crystal	space group	case	theory	result
monoclinic Mg3O5Zn2	C2/m	-	SevenNet-0 (machine-learned potential)	bulk modulus 154 GPa
tetragonal lithium hydroxide	P4/nmm	free-standing 2D crystal, 5-layer-thick film	r²SCAN+D4	calculated smallest direct gap 4.610 eV